Crystal	Space group	System	Functional	Remark	Result
MnPt₅	P4/mmm	-	r²SCAN	not the ground state	average DOS within approximately ±0.2 eV of the Fermi level 1.026 states/eV per atom; electron spin polarization in an energy window around E_F 29.27 %; maximum local spin moment 4.074 μB
BaMgPd2Zn2	P-3m1	+1% biaxial strain in the (11-20) plane	GAM	-	average DOS within approximately ±0.2 eV of the Fermi level 0.473 states/eV per atom; elastic strain energy 0.850 meV atom⁻¹; mean biaxial stress (tension positive) 0.704 GPa
BaZnGa₂Al	I4̄m2	uniaxial [001] strain of -2%	HSE03+SOC	-	average DOS within approximately ±0.2 eV of the Fermi level 0.301 states/eV per atom; elastic strain energy 2.252 meV atom⁻¹; uniaxial normal stress (compression negative) -1.512 GPa
1T-TaSe2	P-3m1	+1.6% uniaxial strain along [11-20], other dimensions held	LDA (VWN)	-	average DOS within approximately ±0.2 eV of the Fermi level 0.565 states/eV per atom; average Fermi velocity 4.856 10⁵ m/s
Ca2Cu2Sn	Cmmm	on the lattice of Y2Cu2Sn	r²SCAN	-	average DOS within approximately ±0.2 eV of the Fermi level 0.502 states/eV per atom
Al₄PN₂Sb	Pm	-	vdW-DF3-opt1	-	average DOS within approximately ±0.2 eV of the Fermi level 0.141 states/eV per atom
In₃SbSe₂	I4/mmm	uniaxial [110] strain of +1.6%	r²SCAN	-	average DOS within approximately ±0.2 eV of the Fermi level 0.296 states/eV per atom; elastic strain energy 1.422 meV atom⁻¹; uniaxial normal stress (compression negative) 1.087 GPa
PdAg₄Sn	C2/m	-	HSE06	-	average DOS within approximately ±0.2 eV of the Fermi level 0.250 states/eV per atom
Sc3MoRu4	P4/mmm	-	SOGGA	-	average DOS within approximately ±0.2 eV of the Fermi level 0.516 states/eV per atom
TiMo₃N₄	P6̄m2	-	r²SCAN-L	-	average DOS within approximately ±0.2 eV of the Fermi level 0.460 states/eV per atom
Sc₃In	P6₃/mmc	cell parameters taken from Ti₃In	LDA (VWN)	-	average DOS within approximately ±0.2 eV of the Fermi level 1.657 states/eV per atom
CaY₂SnN	P4/mmm	-	r²SCAN	-	average DOS within approximately ±0.2 eV of the Fermi level 0.396 states/eV per atom; direction-averaged Drude plasma frequency 3.288 eV; free-carrier plasma energy in the ab plane 3.272 eV; Drude plasma frequency for light polarized along c 3.320 eV; ρ_0λ averaged over transport directions 22.39 10⁻¹⁶ Ω m²; in-plane ρλ product 21.98 10⁻¹⁶ Ω m²
HfAg₅	P4/mmm	+2% equibiaxial strain in (001)	HSEsol	-	average DOS within approximately ±0.2 eV of the Fermi level 0.483 states/eV per atom; mean biaxial stress (tension positive) 1.199 GPa
Ag2HgGeS2Te2	Fmm2	-	r²SCAN+SOC	-	average DOS within approximately ±0.2 eV of the Fermi level 0.041 states/eV per atom
YCu₄Zn₂	I4/mmm	+0.75% equibiaxial strain in (001)	r²SCAN+SOC	-	average DOS within approximately ±0.2 eV of the Fermi level 0.450 states/eV per atom; elastic strain energy 1.177 meV atom⁻¹; mean biaxial stress (tension positive) 1.708 GPa
Ta₃In	P4/mmm	-2.4% equibiaxial strain in (100)	HISS+SOC	-	average DOS within approximately ±0.2 eV of the Fermi level 0.476 states/eV per atom; average Fermi velocity 3.999 10⁵ m/s; elastic strain energy 16.72 meV atom⁻¹; mean biaxial stress (tension positive) -5.963 GPa
NbMoVCrC₂	P4mm	-	optB88-vdW	-	average DOS within approximately ±0.2 eV of the Fermi level 0.557 states/eV per atom
Ca₂IrInN	P4/mmm	-	r²SCAN	-	average DOS within approximately ±0.2 eV of the Fermi level 0.474 states/eV per atom
Co₂HfSi₂	I4/mmm	-	HSE12s	-	average DOS within approximately ±0.2 eV of the Fermi level 0.276 states/eV per atom
Mo3C	Immm	-	r²SCAN+rVV10	-	average DOS within approximately ±0.2 eV of the Fermi level 0.673 states/eV per atom; average Fermi velocity 4.591 10⁵ m/s
CdSb2	I4122	-	PBEsol	-	average DOS within approximately ±0.2 eV of the Fermi level 0.135 states/eV per atom
Ga2BiAs	R3m	-	LDA	-	average DOS within approximately ±0.2 eV of the Fermi level 0.101 states/eV per atom
CaMg₂Pt₂	I4/mmm	-	SCAN	-	average DOS within approximately ±0.2 eV of the Fermi level 0.337 states/eV per atom
Pt₅Au	P4/mmm	at a pressure of 15 GPa	WC	-	average DOS within approximately ±0.2 eV of the Fermi level 1.420 states/eV per atom